Simulation summary

Calculations on polar Pca2₁ Hf0.5Zr0.5O2 containing Ga on 12.5% of cation sites together with compensating O-site vacancies on 3.12% of O sites (biaxially strained (0%) (111) film, single Hf14Zr14Ga4O62 SQS, coherent polarization reversal, O-crossing path through Pbcm (cation planes traversed)) with r2SCAN (remark: the same calculation in r2SCAN+rVV10 missed its lab check; includes an atom's hop to another site; real films switch at far lower fields) yield an intrinsic coercive field from the path's steepest slope (forward) of 16.4 MV/cm and an intrinsic coercive field from the path's steepest slope (backward) of 12.5 MV/cm.
With rev-vdW-DF2, we obtain for a bilayer of PtSSe (Se-Pt-S from the bottom) on ZrS2 in AbC AbC stacking (sites lettered from the bottom, anions in capitals, strained to a common lattice) (remark: not checked against measurements) an electrostatic potential step (vacuum above minus below) of -640.3 mV, an interlayer shear mode of rigid layers of 21.2 cm-1 and an interlayer breathing mode of rigid layers of 34.6 cm-1.
Calculations on tungsten diffusion by exchange with a vacancy in Pd2Si in P-62m (on the Pd sublattice, in a pair with one Pd vacancy) with PBEsol on r2SCAN geometries (remark: not checked against measurements; activation energies built on it missed their lab check) yield a migration barrier (along [001]) of 1.69 eV, a upper bound on the migration barrier (in all three dimensions) of 2.11 eV and a top of the highest hop in which the guest moves (above the lowest guest-vacancy pair) of 1.69 eV.
With r2SCAN+rVV10//rev-vdW-DF2, we obtain for Co(CO)3(NO)(a) → Co(CO)2(NO)(a) + CO(a) on Si-terminated CoSi2(111) with 5.4 adsorbed CH3 per nm² (in-plane cell area 1.12 nm²) (remark: the same calculation in rev-vdW-DF2 missed its lab check on clean surfaces' barriers; the surface itself rearranges; any barrier to entering the layer is left out) an energy of the transition state relative to the gas-phase reactant of -0.30 eV.
Calculations on the band of the antisymmetric Si-C stretch of CH3 bonded to Si (mixed with the rock of CH3 bonded to Si; 2 modes per cell) at the reacting site before the step SiMe3* → SiMe2* + Me* (earlier: SiMe3(NMe2) dissociates at its bond to NMe2) on bare Ir(111) (1.0 nm² cell) with rev-vdW-DF2 yield a mean length of the stretching bonds of 1.898 Å.
With HSE06, we obtain for nickel incorporated on the hafnium sublattice in zircon-type HfSiO4 (charge -1, spin 3/2, about Cs symmetry, nucleus: O with 1 Si at 1.62 Å, 1 Ni at 1.99 Å and 1 Hf at 2.20 Å, 1.99 Å from the atom with the most spin) an isotropic ¹⁷O hyperfine coupling a of -26.1 MHz, an axial ¹⁷O hyperfine coupling b (A∥ = a + 2b) of -5.11 MHz, a quadrupole coupling eQVzz/h of ¹⁷O of 3.91 MHz, a field-gradient asymmetry η of 0.83, a net spin on the atom (in its Voronoi cell) of 0.077 electrons and a net s spin on the atom (in its PAW sphere) of 0.009 electrons.
Calculations on ClF3 adsorbed on chlorinated m-HfO2(-111) (2.3 nm⁻² terminal Cl, 6.9 nm⁻² bridging Cl) (adsorbed without dissociation, 0.76/nm²) with r2SCAN+rVV10 (remark: partly dissociated, with a bond stretched by over 18%; at best metastable, as a reacted form is lower in r2SCAN+rVV10) yield a deformation energy of the surface of 1.07 eV, a deformation energy of the adsorbate of 0.88 eV, an interaction energy of the deformed adsorbate and surface of -2.66 eV, a nonlocal dispersion term of the adsorption energy of -0.27 eV, a zero-point energy change on adsorption of 0.03 eV and a highest harmonic wavenumber of the adsorbate of 686 cm-1.
Calculations on a shorted capacitor of wurtzite AlN (0001) between Ru(0001) electrodes (8 cation planes thick, hcp Ru strained to fit the film, abrupt single-domain model, with 1/3 H added for each outermost cation at its top interface, polarized away from the top interface) with PBEsol on r2SCAN+rVV10 geometries (remark: not checked against measurements; sensitive to the k-mesh) yield an out-of-plane electric field in the film (negative if it opposes the polarization) of 0.9 MV/cm.
With r2SCAN, we obtain for nitrogen incorporated on the oxygen sublattice complexed with a zinc interstitial in ZnO (charge +1, C1 symmetry, atom: the defect's N, with 5 Zn as neighbours) a single-atom (Einstein) wavenumber (stiffest axis, with all other atoms held) of 620 cm-1, a single-atom (Einstein) wavenumber (middle axis, with all other atoms held) of 558 cm-1 and a single-atom (Einstein) wavenumber (softest axis, with all other atoms held) of 496 cm-1.
With harmonic transition-state theory on rev-vdW-DF2, we obtain for loss of CO from adsorbed Ru(CO)5, giving Ru(CO)4* and CO*, on Al-terminated RuAl(100) already carrying 6.2 CO per nm² (in-plane cell area 1.61 nm²) (remark: this method missed its lab check on clean surfaces' barriers; any barrier to entering the layer is left out; may be too fast, as any rise to the separated fragments isn't counted) a log10 of the reaction probability per collision from the gas (300 °C, if the layer doesn't block it) of 0.0.
Calculations on the aqueous oxidation of the Si-Ge bond of SiH(GeH3)2-GeH3 (a cluster model of SiGe) by H2SO5 (3 further explicit waters, etchant at 1 mol/L, its parts already together, one-step oxidation) with r2SCAN-D4/SMD//B3LYP-D4 (remark: this method missed its lab check; the change with temperature is unreliable; another saddle is lower in this method; ωB97M-V's barriers for Ge and SiGe are far above those from measured etch rates) yield a log10 of the Eyring rate per bond in s⁻¹ (80 °C, 1 mol/L of preassociated etchant) of -3.4 and a log10 of the Eyring rate per bond in s⁻¹ (130 °C, 1 mol/L of preassociated etchant) of -2.6.
Calculations on the reaction Ti(CH3)Cl3* → TiCl3* + CH3* on Al-terminated γ-TiAl(110) precovered with 6.6 C2H5 per nm² (1.37 nm² cell) with harmonic transition-state theory on RPBE//rev-vdW-DF2 (remark: the barrier may be far too high, as the path may not begin at the reactant's lowest pose; the surface itself rearranges; the layer rearranges into a higher form than its reference, and a lower one may exist; may include a further rebuilding of the surface; may be too fast, as any rise to the separated fragments isn't counted) yield a log10 of the reaction probability per collision from the gas (300 °C, if the layer doesn't block it) of -53.6.